Calculated properties

1. Σ35 (513)[11-2] symmetric tilt grain boundary in diamond-cubic Si: DFT (r2SCAN) (remark: from thin grains and few k-points, so it can be tenths of an eV off) calculated bandgap 1.05 eV